Calculated properties

## C40 WAl₂
DFT-r2SCAN results
calculated density: 8.66 g cm⁻³
energy relative to competing phases: 162 meV/atom
E_coh per atom: 5.07 eV atom⁻¹
electronic density of states at the Fermi level N(E_F): 0.73 per eV per atom

## Cu4 Ge1 (I4/m)
DFT-r2SCAN results
calculated density: 8.92 g cm⁻³
energy relative to competing phases: 20 meV/atom
E_coh per atom: 3.87 eV atom⁻¹
electronic density of states at the Fermi level N(E_F): 0.25 per eV per atom

## rock-salt InP (Fm-3m)
DFT-r2SCAN results
calculated density: 5.83 g cm⁻³
energy relative to competing phases: 280 meV/atom
electronic density of states at the Fermi level N(E_F): 0.56 per eV per atom
measured: InP (F-43m): density = 4.784 g/cm³

## Al2 Li15 N2 (P3m1), NM calculation
DFT-r2SCAN results
calculated density: 0.86 g cm⁻³
E_coh per atom: 2.44 eV atom⁻¹
electronic density of states at the Fermi level N(E_F): 0.367 per eV per atom

## As1 Ga1 Ir1 O3 Sr2 (P4/nmm)
DFT-r2SCAN results
calculated density: 7.48 g cm⁻³
E_coh per atom: 5.17 eV atom⁻¹
electronic density of states at the Fermi level N(E_F): 0.157 per eV per atom

## Ag2 Cs2 Cu2 Ta1 Te8 V1 (P2₁)
r2SCAN+rVV10 results
calculated density: 5.89 g cm⁻³
energy relative to competing phases: 26 meV/atom
E_coh per atom: 3.62 eV atom⁻¹

## Gd2Fe3Ni7 (R3m)
DFT-r2SCAN results
calculated density: 9.03 g cm⁻³
energy relative to competing phases: 125 meV/atom
E_coh per atom: 4.67 eV atom⁻¹
electronic density of states at the Fermi level N(E_F): 0.70 per eV per atom

## O4 S1 Si1 (P2₁/c)
r2SCAN+rVV10 results
calculated density: 2.54 g cm⁻³
E_coh per atom: 5.17 eV atom⁻¹

## Pd2 Pt1 (Pnma)
optB86b-vdW results
calculated density: 15.03 g cm⁻³
energy relative to competing phases: 6 meV/atom
electronic density of states at the Fermi level N(E_F): 2.11 per eV per atom

## Sc20Zr7N26 (R3m)
DFT-PBEsol results
calculated density: 5.17 g cm⁻³
energy relative to competing phases: 1 meV/atom
electronic density of states at the Fermi level N(E_F): 0.19 per eV per atom

## Na1 Sb1 Se2 (R3̄m)
DFT-r2SCAN results
calculated density: 4.86 g cm⁻³
energy relative to competing phases: 33 meV/atom
E_coh per atom: 2.89 eV atom⁻¹
measured: Na1 Sb1 Se2 (β, NaCl type, high-temperature modification, Fm-3m): density = 4.73 g/cm³ (X-ray density)

## Ca2 Cl2 O2 (C2/m)
r2SCAN+rVV10 results
calculated density: 2.59 g cm⁻³
energy relative to competing phases: 64 meV/atom
E_coh per atom: 4.60 eV atom⁻¹

## NaNdF4 (P3)
DFT-r2SCAN results
calculated density: 5.13 g cm⁻³
energy relative to competing phases: -18 meV/atom

## brownmillerite C2A
DFT-r2SCAN results
calculated density: 3.50 g cm⁻³
energy relative to competing phases: -1 meV/atom
E_coh per atom: 6.15 eV atom⁻¹
measured: density = 3.481 g/cm³ (X-ray density)

## As3 Nb4 Te2 (R3m)
optB86b-vdW results
calculated density: 7.71 g cm⁻³
energy relative to competing phases: 52 meV/atom
electronic density of states at the Fermi level N(E_F): 0.54 per eV per atom

## O6 Sc1 Ta3 (P6₃/mcm)
DFT-r2SCAN results
calculated density: 9.62 g cm⁻³
E_coh per atom: 7.42 eV atom⁻¹

## Nd3 Ni2 O9 Ta1 (P2₁/c)
DFT-r2SCAN results
calculated density: 7.93 g cm⁻³
energy relative to competing phases: 1 meV/atom

## Sc2NbRu3 (Cmmm)
DFT-r2SCAN results
calculated density: 8.35 g cm⁻³
energy relative to competing phases: 7 meV/atom
E_coh per atom: 6.19 eV atom⁻¹
electronic density of states at the Fermi level N(E_F): 0.28 per eV per atom

## pyrite-type nickel diarsenide (Pa3̄)
DFT-r2SCAN results
calculated density: 7.29 g cm⁻³
energy relative to competing phases: 18 meV/atom
E_coh per atom: 3.73 eV atom⁻¹
electronic density of states at the Fermi level N(E_F): 0.22 per eV per atom
measured: density = 7.24 g/cm³ (pyrite, 298 K)

## beta-silver gallate
DFT-r2SCAN results
calculated density: 6.39 g cm⁻³
E_coh per atom: 4.18 eV atom⁻¹

## Si2S3 (R-3)
r2SCAN+rVV10 results
calculated density: 2.22 g cm⁻³
energy relative to competing phases: 29 meV/atom
E_coh per atom: 4.42 eV atom⁻¹

## Ag3 Cu5 O4 (C2/m)
r2SCAN+U results
calculated density: 6.65 g cm⁻³
energy relative to competing phases: 101 meV/atom

## Ir6 Li3 Mo2 Sc1 (P3̄m1)
r2SCAN+rVV10 results
calculated density: 14.04 g cm⁻³
energy relative to competing phases: 85 meV/atom

## Cr2 Mg2 O14 P3 V1 (P1)
r2SCAN+U results
calculated density: 3.93 g cm⁻³
energy relative to competing phases: 104 meV/atom

## Co1 Sc1 Te1 (F4̄3m)
r2SCAN+rVV10 results
calculated density: 7.12 g cm⁻³
energy relative to competing phases: 141 meV/atom
E_coh per atom: 4.67 eV atom⁻¹

## Ni2 O15 V8 (C2/c)
DFT-r2SCAN results
calculated density: 5.19 g cm⁻³
energy relative to competing phases: 24 meV/atom
E_coh per atom: 6.00 eV atom⁻¹
electronic density of states at the Fermi level N(E_F): 0.35 per eV per atom

## O2 Pb1 Sr1 (P2₁/m)
r2SCAN+rVV10 results
calculated density: 7.05 g cm⁻³
energy relative to competing phases: 28 meV/atom
E_coh per atom: 4.82 eV atom⁻¹

## F2 Mg3 O10 S6 Si4 W3 (P1̄)
r2SCAN+rVV10 results
calculated density: 4.85 g cm⁻³
energy relative to competing phases: 8 meV/atom
E_coh per atom: 5.99 eV atom⁻¹

## Al3 Ir5 (P4/mmm)
DFT-r2SCAN results
calculated density: 15.76 g cm⁻³
energy relative to competing phases: 161 meV/atom
E_coh per atom: 6.42 eV atom⁻¹
electronic density of states at the Fermi level N(E_F): 0.67 per eV per atom

## Al2 As1 Bi3 Ga1 In1 (Cm)
DFT-r2SCAN results
calculated density: 6.28 g cm⁻³
energy relative to competing phases: 85 meV/atom
E_coh per atom: 2.87 eV atom⁻¹
electronic density of states at the Fermi level N(E_F): 0.01 per eV per atom

## Be2SnGeP4 (I-4)
DFT-r2SCAN results
calculated density: 3.70 g cm⁻³
energy relative to competing phases: 14 meV/atom
E_coh per atom: 3.84 eV atom⁻¹

## trigonal barium silicide (P3̄m1)
optB86b-vdW results
calculated density: 4.26 g cm⁻³
energy relative to competing phases: -10 meV/atom
electronic density of states at the Fermi level N(E_F): 0.30 per eV per atom
measured: density = 4.26 g/cm³ (high-pressure form, EuGe2 type)